| Formula | System | Theory | Remark | Result |
|---|---|---|---|---|
| amorphous oxide of Ga and Zn in the atomic ratio 5:1 | O atom (bonded to 3 Ga; 2.79 Å from the defect) at an O vacancy holding one H (charge +1; as H on metal; the missing O was bonded to 3 Ga; nearest metals Ga at 1.9 Å, Ga at 2.0 Å, Ga at 2.1 Å, Ga at 3.0 Å and Ga at 3.5 Å) | r2SCAN | such values missed their lab check; a learned potential made the glass | ¹⁷O quadrupole coupling constant (C_Q) 5.43 MHz; electric field gradient asymmetry parameter 0.34 |
| amorphous 3:2:1 indium-gallium-zinc oxide | O atom (bonded to 2 In and 2 Ga; 3.93 Å from the defect) at an O vacancy holding one H (charge -1; as H on metal; the missing O was bonded to 3 In; nearest metals In at 1.9 Å, In at 2.0 Å, In at 2.4 Å, In at 3.0 Å and Ga at 3.5 Å) | r2SCAN | such values missed their lab check; a learned potential made the glass; metals trap two of the electrons, and in HSE06 such forms are almost never as stable as charge +1 | ¹⁷O quadrupole coupling constant (C_Q) 2.38 MHz; electric field gradient asymmetry parameter 0.75 |
| amorphous oxide of In and Zn in the atomic ratio 5:1 | O atom (bonded to 3 In; to 4 In without the defect; 2.77 Å from the defect) at an O vacancy (charge +2; the missing O was bonded to 4 In; nearest metals In at 2.4 Å, In at 2.4 Å, In at 2.6 Å, In at 2.7 Å and In at 3.6 Å) | r2SCAN | such values missed their lab check; a learned potential made the glass | ¹⁷O quadrupole coupling constant (C_Q) -3.16 MHz; electric field gradient asymmetry parameter 0.47 |
| amorphous oxide of Ga and Zn in the atomic ratio 2:1 | O atom (bonded to 1 Ga and 3 Zn; 3.69 Å from the defect) at an O vacancy holding one H (charge +1; as H on metal; the missing O was bonded to 2 Ga and 1 Zn; nearest metals Ga at 2.1 Å, Zn at 2.4 Å, Ga at 2.5 Å, Ga at 2.6 Å and Zn at 3.2 Å) | r2SCAN | such values missed their lab check; a learned potential made the glass | ¹⁷O quadrupole coupling constant (C_Q) -1.38 MHz; electric field gradient asymmetry parameter 0.66 |
| amorphous oxide of In and Ga in the atomic ratio 1:2 | O atom (bonded to 2 In and 2 Ga at 1.93 to 2.24 Å), defect-free, quenched sample 5 | HSE06 on r2SCAN geometries | such values missed their lab check; a learned potential made the glass | ¹⁷O quadrupole coupling constant (C_Q) 1.33 MHz |
| amorphous oxide of In and Ga in the atomic ratio 2:1 | O atom (bonded to 1 In and 3 Ga at 1.95 to 2.38 Å), defect-free, quenched sample 8 | HSE06 on r2SCAN geometries | such values missed their lab check; a learned potential made the glass | ¹⁷O quadrupole coupling constant (C_Q) -2.28 MHz |
| amorphous oxide of Ga and Zn in the atomic ratio 1:1 | O atom (bonded to 2 Ga and 1 Zn; 3.18 Å from the defect) at an O vacancy (charge 0; the missing O was bonded to 2 Ga and 1 Zn; nearest metals Ga at 1.7 Å, Zn at 1.9 Å, Ga at 2.9 Å, Ga at 3.0 Å and Ga at 3.6 Å) | r2SCAN | such values missed their lab check; a learned potential made the glass; includes a lasting rearrangement of the glass | ¹⁷O quadrupole coupling constant (C_Q) 4.50 MHz; electric field gradient asymmetry parameter 0.53 |
| amorphous oxide of In and Zn in the atomic ratio 1:3 | O atom (bonded to 1 In and 3 Zn; 2.83 Å from the defect) at an O vacancy holding one H (charge +1; as H on metal; the missing O was bonded to 2 In and 2 Zn; nearest metals Zn at 1.9 Å, Zn at 2.2 Å, In at 2.4 Å, In at 2.4 Å and Zn at 3.1 Å) | r2SCAN | such values missed their lab check; a learned potential made the glass | ¹⁷O quadrupole coupling constant (C_Q) 1.80 MHz; electric field gradient asymmetry parameter 0.57 |
| amorphous oxide of In and Ga in the atomic ratio 1:5 | O atom (bonded to 1 In and 3 Ga; to 2 In and 2 Ga without the defect; 2.50 Å from the defect) at an O vacancy (charge +2; the missing O was bonded to 1 In and 2 Ga; nearest metals In at 2.3 Å, Ga at 2.5 Å, Ga at 2.9 Å, Ga at 3.1 Å and Ga at 3.3 Å) | r2SCAN | such values missed their lab check; a learned potential made the glass; includes a lasting rearrangement of the glass | ¹⁷O quadrupole coupling constant (C_Q) 1.93 MHz; electric field gradient asymmetry parameter 0.60 |
| amorphous oxide of In and Zn in the atomic ratio 2:1 | O atom (bonded to 3 In; 3.97 Å from the defect) at an O vacancy holding one H (charge +1; as H on metal; the missing O was bonded to 3 In; nearest metals In at 1.7 Å, In at 2.0 Å, In at 3.3 Å, Zn at 3.5 Å and In at 3.6 Å) | LAK on r2SCAN geometries | such values missed their lab check; a learned potential made the glass; includes a lasting rearrangement of the glass | ¹⁷O quadrupole coupling constant (C_Q) 4.66 MHz |
| amorphous 2:3:1 indium-gallium-zinc oxide | O atom (bonded to 2 In and 2 Ga; to 1 In and 2 Ga without the defect; 3.08 Å from the defect) at an O vacancy holding one H (charge +1; as H on metal; the missing O was bonded to 2 Ga and 1 Zn; nearest metals Ga at 1.7 Å, Zn at 2.2 Å, Ga at 2.2 Å, Zn at 2.8 Å and Ga at 3.2 Å) | LAK on r2SCAN geometries | such values missed their lab check; a learned potential made the glass; includes a lasting rearrangement of the glass | ¹⁷O quadrupole coupling constant (C_Q) -2.50 MHz |
| amorphous Ga-Zn oxide (Ga:Zn = 1:5) | O atom (bonded to 1 Ga and 3 Zn at 1.85 to 2.23 Å), defect-free, quenched sample 4 | HSE06 on r2SCAN geometries | such values missed their lab check; a learned potential made the glass | ¹⁷O quadrupole coupling constant (C_Q) 4.01 MHz |